- hexagonal KSn2 intermetallic (P6_3/mmc, hexagonal), cell and coordinates from the r²SCAN meta-GGA: PBEsol + Boltzmann transport with a constant relaxation time (remark: the same calculation in r2SCAN missed its lab check on Hall coefficients for a constant mean free path) ordinary Hall coefficient R_0 at 295 K in a weak field parallel to a (negative for electron-like carriers) 0.568 ×10⁻¹⁰ m³/C, low-field ordinary Hall coefficient R_H at 295 K for B ∥ c -4.14 ×10⁻¹⁰ m³/C, directionally averaged low-field Hall coefficient R_0 at T = 295 K -1.00 ×10⁻¹⁰ m³/C
- Ca2MgPt2 (Immm), r2SCAN structure, axes a < b < c: HSE06 + Boltzmann transport with a constant mean free path (remark: the same calculation in r2SCAN missed its lab check; a component's sign depends on the scattering that is assumed) ordinary Hall coefficient R_0 at 295 K in a weak field parallel to a (negative for electron-like carriers) -0.575 ×10⁻¹⁰ m³/C, ordinary R_H at 295 K (H ∥ b, low-field limit, negative if electron-like) -1.75 ×10⁻¹⁰ m³/C, low-field ordinary Hall coefficient R_H at 295 K for B ∥ c -0.777 ×10⁻¹⁰ m³/C, directionally averaged low-field Hall coefficient R_0 at T = 295 K -1.03 ×10⁻¹⁰ m³/C
- orthorhombic yttrium osmium boride YOsB4 (Pbam, orthorhombic), r²SCAN meta-GGA geometry, axes labelled b, a, c from longest to shortest: r2SCAN + Boltzmann transport with a constant mean free path (remark: this method missed its lab check) ordinary Hall coefficient R_0 at 295 K in a weak field parallel to a (negative for electron-like carriers) -8.08 ×10⁻¹⁰ m³/C, ordinary R_H at 295 K (H ∥ b, low-field limit, negative if electron-like) -8.76 ×10⁻¹⁰ m³/C, low-field ordinary Hall coefficient R_H at 295 K for B ∥ c -9.07 ×10⁻¹⁰ m³/C, directionally averaged low-field Hall coefficient R_0 at T = 295 K -8.64 ×10⁻¹⁰ m³/C
- CaAg2 (Imma), r2SCAN structure, axes a < b < c: HSE06 + Boltzmann transport with a constant relaxation time (remark: the same calculation in r2SCAN missed its lab check on Hall coefficients for a constant mean free path) ordinary Hall coefficient R_0 at 295 K in a weak field parallel to a (negative for electron-like carriers) -4.54 ×10⁻¹⁰ m³/C, ordinary R_H at 295 K (H ∥ b, low-field limit, negative if electron-like) -1.83 ×10⁻¹⁰ m³/C, low-field ordinary Hall coefficient R_H at 295 K for B ∥ c -1.81 ×10⁻¹⁰ m³/C, directionally averaged low-field Hall coefficient R_0 at T = 295 K -2.73 ×10⁻¹⁰ m³/C
- hexagonal CaHgPb intermetallic (P6_3/mmc, hexagonal), cell and coordinates from the r²SCAN meta-GGA: PBEsol + Boltzmann transport with a constant relaxation time (remark: the same calculation in r2SCAN missed its lab check on Hall coefficients for a constant mean free path) ordinary Hall coefficient R_0 at 295 K in a weak field parallel to a (negative for electron-like carriers) -4.44 ×10⁻¹⁰ m³/C, low-field ordinary Hall coefficient R_H at 295 K for B ∥ c -4.66 ×10⁻¹⁰ m³/C, directionally averaged low-field Hall coefficient R_0 at T = 295 K -4.51 ×10⁻¹⁰ m³/C
- orthorhombic YNiGa4 intermetallic (Cmcm, orthorhombic), r2SCAN-relaxed structure, a < c < b: LAK + Boltzmann transport with a constant mean free path (remark: the same calculation in r2SCAN missed its lab check) ordinary Hall coefficient R_0 at 295 K in a weak field parallel to a (negative for electron-like carriers) 1.07 ×10⁻¹⁰ m³/C, ordinary R_H at 295 K (H ∥ b, low-field limit, negative if electron-like) 2.61 ×10⁻¹⁰ m³/C, low-field ordinary Hall coefficient R_H at 295 K for B ∥ c 3.62 ×10⁻¹⁰ m³/C, directionally averaged low-field Hall coefficient R_0 at T = 295 K 2.43 ×10⁻¹⁰ m³/C
- BaPd (Cmcm), axes a < c < b: RPBE + Boltzmann transport with electron-phonon scattering (remark: the same calculation in r2SCAN missed its lab check on Hall coefficients for a constant mean free path; so anisotropic that a polycrystal's value can lie far from the mean; may not be converged; the functionals disagree on the Hall coefficient's sign) ordinary Hall coefficient R_0 at 295 K in a weak field parallel to a (negative for electron-like carriers) 56.1 ×10⁻¹⁰ m³/C, ordinary R_H at 295 K (H ∥ b, low-field limit, negative if electron-like) -128 ×10⁻¹⁰ m³/C, low-field ordinary Hall coefficient R_H at 295 K for B ∥ c -269 ×10⁻¹⁰ m³/C, directionally averaged low-field Hall coefficient R_0 at T = 295 K -114 ×10⁻¹⁰ m³/C, 295 K Hall mobility calculated from directional means (phonon scattering only) 270 cm²/Vs
- tetragonal titanium diantimonide (TiSb2) (I4/mcm, tetragonal), cell and coordinates from the r²SCAN meta-GGA: r2SCAN + Boltzmann transport with a constant relaxation time (remark: this method missed its lab check on Hall coefficients for a constant mean free path) ordinary Hall coefficient R_0 at 295 K in a weak field parallel to a (negative for electron-like carriers) -65.8 ×10⁻¹⁰ m³/C, low-field ordinary Hall coefficient R_H at 295 K for B ∥ c 40.5 ×10⁻¹⁰ m³/C, directionally averaged low-field Hall coefficient R_0 at T = 295 K -30.4 ×10⁻¹⁰ m³/C